Calculated properties

We ran r²SCAN+rVV10 on the (100) surface of Cs2(N3)Cl [P4/mbm] and found that its E_surf is 0.26 J m⁻². We ran DFT (PBEsol) on the (310) surface of Ti4As3 [I-43d] and found that its E_surf is 1.50 J m⁻². We ran r²SCAN+D4 on the (12-2) surface plane of monoclinic C12N2Br2F8 [P21/c, no. 14] and found that its E_surf is 0.12 J m⁻². When the (331) surface plane of C15b CaMgNi4 is calculated with DFT (r2SCAN), the E_surf is 1.54 J m⁻². When the (010) surface of HgCd2Se2S [Cmc21] is calculated with r²SCAN+rVV10, the E_surf is 0.39 J m⁻². When the (11-20) surface plane of C14 TiZn2 is calculated with DFT (PBEsol), the E_surf is 1.81 J m⁻². When the (10-10) surface plane of trigonal caesium hexafluorozirconate (Cs2ZrF6) [P-3m1, no. 164] is calculated with DFT (r2SCAN), the E_surf is 0.19 J m⁻². We ran DFT (r2SCAN) on the (100) surface plane of orthorhombic BaSbF5 [Pbcm, no. 57] and found that its E_surf is 0.29 J m⁻². When the (010) surface plane of monoclinic Ca2Cu2Si [C2/c, no. 15] is calculated with DFT (r2SCAN), the E_surf is 0.91 J m⁻². We ran r²SCAN+rVV10 on the (10-17) surface plane of rhombohedral CaSnSe2 [R-3m, no. 166] and found that its E_surf is 0.41 J m⁻². We ran DFT (r2SCAN) on the (310) surface plane of tetragonal yttrium vanadate (YVO4) [I41/amd, no. 141] and found that its E_surf is 0.81 J m⁻². When the (11-20) surface plane of hexagonal CoRuGa [P63/mmc, no. 194] is calculated with DFT (r2SCAN), the E_surf is 1.72 J m⁻².